Formula  System  Theory  Remark  Result
H-Si(111) surface with each top Si atom singly terminated  etch step (*Si)SiHCl2 + H2O(g) → *SiH + SiHCl2(OH)(g) (H2O breaking the last Si-Si back bond), 1.15 nm² surface cell  rev-vdW-DF2//r²SCAN+rVV10  r2SCAN+rVV10 missed its lab check on barriers  E(TS) − E(adsorbed reactants) 1.44 eV; transition state energy E$_{TS}$ referenced to the free reactants 1.25 eV; activation energy of the reverse reaction starting from the adsorbed products 2.04 eV; effective activation energy E$_a$,eff (largest rise from any state to any subsequent state, desorption included) 1.44 eV
bare MgO(100)  etch step Cl2(g) → Cl (on 1 Mg) + Cl (on 1 O) (Cl2 breaking its Cl-Cl bond), 1.41 nm² cell  RPBE//r²SCAN+rVV10  not checked against measurements; a lower path may exist  E(TS) − E(adsorbed reactants) 1.09 eV; transition state energy E$_{TS}$ referenced to the free reactants 0.80 eV; reverse barrier height 0.23 eV
amorphous SiO$_2$ with 4.1 OH/nm²  reaction O-H* + HfCpCl3 → O-Hf(C5H5)Cl2* + HCl (HfCpCl3 = trichloro(cyclopentadienyl)hafnium), 1.45 nm² supercell  r²SCAN+rVV10  this method missed its lab check on barriers; a lower path may exist; one patch of a glass that a learned potential made; the slab has a lower form  E$_{TS}$ − E$_{IS}$, with the adsorbed state as initial state (IS) 0.72 eV; ΔE$_{TS}$ (vs. separated reactants) -0.41 eV
Si(001)-(2×1) with all other surface sites capped by H  reaction SiH2Cl2(g) → SiHCl2* + H* (dissociative adsorption) at the two atoms of one dimer (bare Ge and bare Ge), 2.36 nm² surface cell  RPBE//r²SCAN+rVV10  r2SCAN+rVV10 missed its lab check on barriers  surface reaction barrier from the adsorbed reactant, E$_{act}$ 0.61 eV; relative energy of the transition state (zero = separated reactants) 0.73 eV; activation energy of the reverse reaction 1.74 eV; max(E$_j$ − E$_i$) over all states i and later states j of the reaction path 0.73 eV
amorphous HfO$_2$ with 6.7 OH/nm²  reaction C3H9Si* + H2O → C3H10OSi + H* at a full inhibitor layer of (dimethylamino)trimethylsilane (bound by SiMe3(NMe2) + H* → SiC3H9* + C2H7N; 2.5 per nm²), 1.19 nm² supercell  ωB97M-V//r²SCAN+rVV10  r2SCAN+rVV10 missed its lab check on layers' densities and losses; a higher saddle may lie on the way; one patch of a glass that a learned potential made  E$_{TS}$ − E$_{IS}$, with the adsorbed state as initial state (IS) 2.02 eV; ΔE$_{TS}$ (vs. separated reactants) 0.99 eV
amorphous Si$_2$N$_2$O (1.7 NH$_2$/nm², 3.4 OH/nm², 3.4 NH/nm²)  reaction O-H* + Ge2H6 → O-GeH2(GeH3)* + H2, 1.18 nm² supercell  HSE06-D3(BJ)//r²SCAN+rVV10  r2SCAN+rVV10 missed its lab check on barriers; its edge-sharing tetrahedra may be unusually reactive; one patch of a glass that a learned potential made; the slab has a lower form  E$_{TS}$ − E$_{IS}$, with the adsorbed state as initial state (IS) 1.83 eV; ΔE$_{TS}$ (vs. separated reactants) 1.22 eV
4H-SiC (0001) surface with all dangling bonds capped by H  reaction H* + H* → H2(g) (recombinative desorption) at two neighbouring top atoms (Si-H and Si-H), 0.98 nm² surface cell  rev-vdW-DF2//r²SCAN+rVV10  r2SCAN+rVV10 missed its lab check on barriers; a spin crossing wasn't calculated  activation energy 3.07 eV; E$_a$,overall incl. desorption (largest energy increase from any state to a later one) 3.13 eV
amorphous silicon oxycarbide with 9% C and no H (modelled as Si42C10O64)  reaction Si-C + NH3 → Si-NH2 + H-C of one molecule with one Si-C bond, at one 1.89 Å bond picked as typical, with the attacked Si bonded to 3 O and 1 C, and the leaving C to 4 Si at angles of 107°, 114° and 117° to the bond  r²SCAN+rVV10  barely checked against measurements; the glass is a bond-switching model; other bonds change too; probably about 0.2 eV too low, to judge by coupled cluster on molecules; includes the molecule's move from another atom, where it may react more easily  ΔE‡ relative to the molecule's lowest minimum beside the bond 2.85 eV
bare tungsten(110)  reaction Ru(tmm)(CO)3 → C7H5O3Ru* + H* (by C-H scission; Ru(tmm)(CO)3 = tricarbonyl(trimethylenemethane)ruthenium), 1.13 nm² supercell  RPBE//r²SCAN+rVV10  r2SCAN+rVV10 missed its lab check on barriers; the adsorbed molecule has a nearly broken bond  E$_{TS}$ − E$_{IS}$, with the adsorbed state as initial state (IS) 0.36 eV
amorphous TiO$_2$ with 4.1 OH/nm²  reaction O-H* + Ru(cymene)(chd) → O-Ru(cymene)(chd·H)* (Ru(cymene)(chd) = (1,3-cyclohexadiene)(p-cymene)ruthenium), 1.46 nm² supercell  r²SCAN+rVV10  this method missed its lab check on barriers; a lower path may exist; one patch of a glass that a learned potential made  E$_{TS}$ − E$_{IS}$, with the adsorbed state as initial state (IS) 0.43 eV; ΔE$_{TS}$ (vs. separated reactants) -0.86 eV
bare copper(111)  reaction triazole → C2H2N3* + H* (by N-H scission; triazole = 1,2,4-triazole), 0.88 nm² supercell  optB88-vdW//r²SCAN+rVV10  r2SCAN+rVV10 missed its lab check on barriers  E$_{TS}$ − E$_{IS}$, with the adsorbed state as initial state (IS) 1.08 eV; ΔE$_{TS}$ (vs. separated reactants) 0.28 eV
bare platinum(111)  reaction MoOF4 → MoF4* + O*, 1.07 nm² supercell  RPBE//r²SCAN+rVV10  r2SCAN+rVV10 missed its lab check on barriers; its electronic state is in doubt  E$_{TS}$ − E$_{IS}$, with the adsorbed state as initial state (IS) 1.95 eV; ΔE$_{TS}$ (vs. separated reactants) 2.35 eV
clean InP(001)-2×4 with mixed dimers  reaction H2O(g) → OH* + H* (dissociative adsorption; OH goes to the In atom and H to the P atom) at the two atoms of one dimer (bare In and bare P), 2.77 nm² cell  RPBE//r²SCAN+rVV10  r2SCAN+rVV10 missed its lab check on barriers  surface reaction barrier from the adsorbed reactant, E$_{act}$ 0.87 eV; relative energy of the transition state (zero = separated reactants) 0.66 eV; activation energy of the reverse reaction 0.80 eV
adsorbate-free Mo(110)  reaction MoCl4* → MoCl3* + Cl* (further dissociation; following MoCl5 → MoCl4* + Cl*; the grafted Mo is bonded to four Mo of the surface), 1.12 nm² surface cell  r²SCAN+rVV10  not checked against measurements  activation energy 0.20 eV
clean (100) surface of TiN  reaction C4H9S* + H2O → BuSH + OH* at a full inhibitor layer of butanethiol (bound by BuSH → C4H9S* + ½ H2; 5.6 per nm²), 1.78 nm² supercell  rev-vdW-DF2//r²SCAN+rVV10  r2SCAN+rVV10 missed its lab check on layers' densities and losses; includes a rearrangement of the surface  E$_{TS}$ − E$_{IS}$, with the adsorbed state as initial state (IS) 0.10 eV
clean GaAs(001)-c(4×4)β, strained by +3.0% in its plane  reaction 2 As (top layer) → As2(g) + a dimer vacancy (desorption of a group V dimer) at the two atoms of one dimer (bare As and bare As), the dimer is the middle one of its block, 1.35 nm² cell  RPBE//r²SCAN+rVV10  not checked against measurements; for the first to leave a perfect terrace; no saddle was found  activation energy 3.40 eV
β-Si3N4(0001) with 6.0 OH and 6.0 NH per nm²  reaction O-H* + Ru(EtCp)(dmpd) → O-Ru(EtCp)* + Hdmpd (Ru(EtCp)(dmpd) = (2,4-dimethylpentadienyl)(ethylcyclopentadienyl)ruthenium), 1.50 nm² cell  optB88-vdW//r²SCAN+rVV10  r2SCAN+rVV10 missed its lab check on barriers; the slab has a lower form  E$_{TS}$ − E$_{IS}$, with the adsorbed state as initial state (IS) 0.97 eV; ΔE$_{TS}$ (vs. separated reactants) -0.17 eV
amorphous Al2O3 with 7.2 OH per nm²  reaction O-H* + Mo(PhEt)2 → O-Mo(PhEt)(PhEt·H)* (Mo(PhEt)2 = bis(ethylbenzene)molybdenum) at a full inhibitor layer of ethanol (bound by EtOH + OH* → C2H5O* + H2O; 5.4 per nm²), less one molecule per cell,, 1.11 nm² cell  HSE06-D3(BJ)//r²SCAN+rVV10  not checked against measurements; a spectator ligand has slipped on or left its metal; an unconfirmed saddle; crowded by its periodic images; one patch of a glass that a learned potential made; the slab has a lower form  E$_{TS}$ − E$_{IS}$, with the adsorbed state as initial state (IS) 2.85 eV
bare (10$\bar{1}$0) face of GaN with −3.0% strain parallel to the surface  reaction Ga(CH3)3(g) → Ga(CH3)2* + CH3* (dissociative adsorption; Ga(CH3)2 goes to the N atom and CH3 to the Ga atom) at two bonded surface atoms (bare Ga and bare N), 1.24 nm² surface cell  r²SCAN+rVV10  this method missed its lab check on barriers; no saddle was found; the barrier from the intact adsorbed state is unknown  reaction barrier referenced to the starting point of the path 0.00 eV
hydroxylated ZrO$_2$($\bar{1}$11) in the monoclinic phase, with 4.5 bridging OH/nm²  reaction O-H* + HfCl4 → O-HfCl3* + HCl, 1.33 nm² supercell  rev-vdW-DF2//r²SCAN+rVV10  r2SCAN+rVV10 missed its lab check on barriers; a higher saddle may lie on the way; an unconfirmed saddle; includes a rearrangement of the surface; the saddle covers only part of the step; the saddle may be that of another motion  E$_{TS}$ − E$_{IS}$, with the adsorbed state as initial state (IS) 0.98 eV
hydroxylated rutile SnO2(110), with 4.7 terminal OH and 4.7 bridging OH per nm²  reaction O-Sn(NMe2)3* → O-SnH(NMe2)2* + MeN=CH2 (β-hydride elimination; following O-H* + Sn(NMe2)4 → O-Sn(NMe2)3* + HNMe2; the grafted Sn is bonded to one O and one OH of the surface), 1.29 nm² cell  r²SCAN+rVV10  not checked against measurements; a lower path may exist; other bonds change too; sensitive to the slab's thickness  reaction barrier referenced to the starting point of the path 1.86 eV; reverse reaction barrier relative to the adsorbed product state 1.00 eV
a-As$_2$Se$_3$  reaction As-Se + H2O → As-OH + H-Se of one molecule with one As-Se bond, at the bond with the most stable TS found  rev-vdW-DF2 on r²SCAN+rVV10 geometries  barely checked against measurements; a learned potential made the glass; probably about 0.2 eV too low, to judge by coupled cluster on molecules; the molecule may have easier ways to react  ΔE‡ relative to the molecule's lowest minimum beside the bond 0.71 eV
hydrogenated amorphous silicon nitride (SiN:H) with 20% H (modelled as Si44N62H26)  reaction Si-H + NH3 → Si-NH2 + H2 of one molecule with one Si-H bond, mean over 3 typical bonds  r²SCAN+rVV10  barely checked against measurements; the glass is a bond-switching model; probably about 0.2 eV too low, to judge by coupled cluster on molecules  ΔE‡ relative to the molecule's lowest minimum beside the bond 2.21 eV
amorphous Ta$_2$O$_5$ with 4.7 OH/nm²  reaction C6H6N* + H2O → aniline + OH* at a full inhibitor layer of aniline (bound by aniline + OH* → C6H6N* + H2O; 3.9 per nm²), 1.27 nm² supercell  optB88-vdW//r²SCAN+rVV10  r2SCAN+rVV10 missed its lab check on layers' densities and losses; one patch of a glass that a learned potential made; the slab has a lower form  E$_{TS}$ − E$_{IS}$, with the adsorbed state as initial state (IS) 0.56 eV; ΔE$_{TS}$ (vs. separated reactants) -0.27 eV; E(adsorbed products) − E(separated reactants) -1.29 eV; reaction energy to the fully separated products, referenced to the separated reactants 0.26 eV; desorption energy of the gaseous by-product 1.54 eV
clean Si(001)-2x1, one Sn in the nearest non-bonded like site of the top layer  reaction GeH4(g) → GeH3* + H* (dissociative adsorption) at the two atoms of one dimer (bare Si and bare Si), 2.36 nm² surface cell  RPBE//r²SCAN+rVV10  r2SCAN+rVV10 missed its lab check on barriers  surface reaction barrier from the adsorbed reactant, E$_{act}$ 0.36 eV; relative energy of the transition state (zero = separated reactants) 0.38 eV; activation energy of the reverse reaction 2.12 eV
clean (001) surface of germanium with 2×1 periodicity  reaction PH3(g) → PH2* + H* (dissociative adsorption) at the two atoms of one dimer (bare Ge and bare Ge), 2.56 nm² surface cell  RPBE//r²SCAN+rVV10  r2SCAN+rVV10 missed its lab check on barriers  surface reaction barrier from the adsorbed reactant, E$_{act}$ 0.87 eV; relative energy of the transition state (zero = separated reactants) 0.47 eV; activation energy of the reverse reaction 1.31 eV
fluorinated bixbyite In2O3(111), with 3.4 F per nm²  ligand transfer F* + Si(CH3)4 → CH3* + SiF(CH3)3, which hands CH3 to a top In atom (originally bonded to 3 O and 3 F), 1.78 nm² cell  rev-vdW-DF2//r²SCAN+rVV10  r2SCAN+rVV10 missed its lab check on barriers  forward activation barrier starting from the adsorbed reactant 1.57 eV; apparent activation barrier relative to the separated reactants 1.28 eV; activation energy of the reverse reaction, measured from the adsorbed products 1.49 eV; E$_a$,overall (largest rise from any state to a later one, incl. desorption) 1.57 eV
amorphous InGaZnO4 with 6.9 OH per nm²  reaction OH* + BuSH → SBu* + H2O (BuSH = butanethiol), 1.16 nm² cell  optB88-vdW//r²SCAN+rVV10  r2SCAN+rVV10 missed its lab check on barriers; one patch of a glass that a learned potential made; the slab has a lower form  E$_{TS}$ − E$_{IS}$, with the adsorbed state as initial state (IS) 0.35 eV; ΔE$_{TS}$ (vs. separated reactants) -0.69 eV
hydroxylated β-Ga$_2$O$_3$(010) surface (5.8 terminal OH nm⁻², 5.8 bridging OH nm⁻²)  reaction O-H* + GaMe3 → O-GaMe2* + CH4 (first ligand exchange), 1.37 nm² surface cell  RPBE//r²SCAN+rVV10  r2SCAN+rVV10 missed its lab check on barriers  surface reaction barrier from the adsorbed reactant, E$_{act}$ 0.88 eV; relative energy of the transition state (zero = separated reactants) 0.99 eV; reverse reaction barrier relative to the adsorbed product state 1.72 eV; E$_a$,overall incl. desorption (largest energy increase from any state to a later one) 0.99 eV
AlN(10$\bar{1}$0) surface terminated by one NH$_2$ per top-layer Al and one H per top-layer N  reaction N-AlMe2* + NH3 + NH3 → N-AlMe(NH2)* + CH4 + NH3 (co-reactant's ligand exchange; following N-H* + AlMe3 → N-AlMe2* + CH4; the grafted Al is bonded to one N and one NH2 of the surface), 0.93 nm² surface cell  r²SCAN+rVV10  this method missed its lab check on barriers; a higher saddle may lie on the way  surface reaction barrier from the adsorbed reactant, E$_{act}$ 1.98 eV; relative energy of the transition state (zero = separated reactants) 1.18 eV; reverse reaction barrier relative to the adsorbed product state 2.53 eV
a-MgAl$_2$O$_4$  reaction Mg-O + H2O → Mg-OH + H-O of one molecule with one Mg-O bond, attack at Mg in 5-fold O coordination, breaking a typical 2.05 Å bond to O, which has 3 Al and 1 Mg nearest neighbors and bond angles of 96°, 111° and 114° with that bond  r²SCAN+rVV10  barely checked against measurements; a learned potential made the glass; other bonds change too; probably about 0.2 eV too low, to judge by coupled cluster on molecules; the search is unsure in glasses with a metal; includes the molecule's move from another atom, where it may react more easily; next to no barrier is left with zero-point energy; the attacked bond doesn't fully break  ΔE‡ relative to the molecule's lowest minimum beside the bond 0.02 eV